{"compound": "CuCdAlS3", "space_group": "Cm, no. 8", "method": "HSE", "magnetic moment per atom [Bohr magnetons per atom]": 0.00}